{"compound": "gaseous Cu(acac)(PMe3)", "system": "name: (acetylacetonato)(trimethylphosphine)copper", "method": "G0W0@ωB97X-D3(BJ)//ωB97X-D3(BJ)", "remark": "not checked against measurements", "electron binding energy of occupied level 13, numbered downward from the highest with degenerate levels taken together [eV]": 13.1, "electron binding energy of occupied level 14, numbered downward from the highest with degenerate levels taken together [eV]": 13.7, "electron binding energy of occupied level 15, numbered downward from the highest with degenerate levels taken together [eV]": 13.8, "electron binding energy of occupied level 16, numbered downward from the highest with degenerate levels taken together [eV]": 14.2, "electron binding energy of occupied level 17, numbered downward from the highest with degenerate levels taken together [eV]": 14.5, "electron binding energy of occupied level 18, numbered downward from the highest with degenerate levels taken together [eV]": 14.6}
{"compound": "gaseous WH2F3", "system": "name: trifluorodihydridotungsten", "method": "G0W0@ωB97X-D3(BJ)//ωB97X-D3(BJ)", "remark": "not checked against measurements", "electron binding energy of occupied level 13, numbered downward from the highest with degenerate levels taken together [eV]": 37.6}
{"compound": "gaseous MoCp", "system": "name: (cyclopentadienyl)molybdenum", "method": "G0W0@ωB97X-D3(BJ)//ωB97X-D3(BJ)", "remark": "not checked against measurements", "electron binding energy of occupied level 13, numbered downward from the highest with degenerate levels taken together [eV]": 22.2, "electron binding energy of occupied level 14, numbered downward from the highest with degenerate levels taken together [eV]": 26.6}
{"compound": "gaseous CoEt(CO)3", "system": "name: tricarbonyl(ethyl)cobalt", "method": "G0W0@ωB97X-D3(BJ)//ωB97X-D3(BJ)", "remark": "not checked against measurements", "electron binding energy of occupied level 13, numbered downward from the highest with degenerate levels taken together [eV]": 16.2, "electron binding energy of occupied level 14, numbered downward from the highest with degenerate levels taken together [eV]": 16.2, "electron binding energy of occupied level 15, numbered downward from the highest with degenerate levels taken together [eV]": 16.6, "electron binding energy of occupied level 16, numbered downward from the highest with degenerate levels taken together [eV]": 18.7, "electron binding energy of occupied level 17, numbered downward from the highest with degenerate levels taken together [eV]": 19.3, "electron binding energy of occupied level 18, numbered downward from the highest with degenerate levels taken together [eV]": 20.4}
{"compound": "gaseous Zr(MeCp)2Me(OMe)", "system": "name: methoxo(methyl)bis(methylcyclopentadienyl)zirconium", "method": "G0W0@ωB97X-D3(BJ)//ωB97X-D3(BJ)", "remark": "not checked against measurements", "electron binding energy of occupied level 13, numbered downward from the highest with degenerate levels taken together [eV]": 14.5, "electron binding energy of occupied level 14, numbered downward from the highest with degenerate levels taken together [eV]": 14.5, "electron binding energy of occupied level 15, numbered downward from the highest with degenerate levels taken together [eV]": 14.9, "electron binding energy of occupied level 16, numbered downward from the highest with degenerate levels taken together [eV]": 15.1, "electron binding energy of occupied level 17, numbered downward from the highest with degenerate levels taken together [eV]": 16.6, "electron binding energy of occupied level 18, numbered downward from the highest with degenerate levels taken together [eV]": 17.6}
{"compound": "gaseous Sc(MeCp)", "system": "name: (methylcyclopentadienyl)scandium", "method": "G0W0@ωB97X-D3(BJ)//ωB97X-D3(BJ)", "remark": "not checked against measurements", "electron binding energy of occupied level 13, numbered downward from the highest with degenerate levels taken together [eV]": 18.0, "electron binding energy of occupied level 14, numbered downward from the highest with degenerate levels taken together [eV]": 21.3, "electron binding energy of occupied level 15, numbered downward from the highest with degenerate levels taken together [eV]": 22.3, "electron binding energy of occupied level 16, numbered downward from the highest with degenerate levels taken together [eV]": 23.8, "electron binding energy of occupied level 17, numbered downward from the highest with degenerate levels taken together [eV]": 26.8, "electron binding energy of occupied level 18, numbered downward from the highest with degenerate levels taken together [eV]": 36.4}
{"compound": "gaseous POF2", "system": "name: difluorooxophosphorus", "method": "G0W0@ωB97X-D3(BJ)//ωB97X-D3(BJ)", "remark": "not checked against measurements", "electron binding energy of occupied level 13, numbered downward from the highest with degenerate levels taken together [eV]": 22.5, "electron binding energy of occupied level 14, numbered downward from the highest with degenerate levels taken together [eV]": 31.8, "electron binding energy of occupied level 15, numbered downward from the highest with degenerate levels taken together [eV]": 39.1, "electron binding energy of occupied level 16, numbered downward from the highest with degenerate levels taken together [eV]": 40.1}
{"compound": "gaseous TiCp(OH)", "system": "name: (cyclopentadienyl)(hydroxo)titanium", "method": "G0W0@ωB97X-D3(BJ)//ωB97X-D3(BJ)", "remark": "not checked against measurements", "electron binding energy of occupied level 13, numbered downward from the highest with degenerate levels taken together [eV]": 29.1}